Simulation summary

crystal; space group; system; method; remark; result
FeZrNbO6; P42nm; -; r²SCAN+U; -; B0 211 GPa
SrLaIn; Pnma; -; r2SCAN; -; B0 29 GPa
Ti2NbAl; Cmcm; -; r2SCAN; -; ΔEf -0.3 eV atom⁻¹
half-Heusler MnCoSb; F-43m; (110) surface; r2SCAN; -; surface energy γ 1.4 J/m2
Pt2CuSn; P4/mmm; -; r2SCAN; -; mean atomic volume 16 Å³/atom
CsBaBr3; R3c; -; r²SCAN+rVV10; -; ΔEf -2.3 eV atom⁻¹
MnCu2Ag; Fm-3m; u: 6.0, double counting: fixed, bands: r2scan, kelvin: 600; r²SCAN+DMFT at 600 K with U = 6 eV and a fixed double counting; -; magnetic-ion character at the poorer band edge in DMFT, set to 0 if gapless or if a wide band determines the gap 0.00 %
AlCrF6; Fm-3m; -; r²SCAN+U; -; "D_calc 3.16 g/cm^3; energy above the convex hull of competing phases 28 meV/atom"
Pd5P; C2/m; -; r2SCAN; -; "shear modulus G 31 GPa; tensile modulus 86 GPa"
CdBe2Se3; Fdd2; -; r²SCAN+rVV10; -; B0 69 GPa
CsCeMnO3; Cmcm; -; r²SCAN+U; not an altermagnet; "current spin polarization P (maximized over direction) 0.00 %; maximum altermagnetic splitting ΔE_max 0.00 eV; mean altermagnetic spin-splitting energy ⟨ΔE⟩ 0.000 eV"
barytocalcite barium calcium carbonate; -; -; r2SCAN; -; ΔEf -2.4 eV atom⁻¹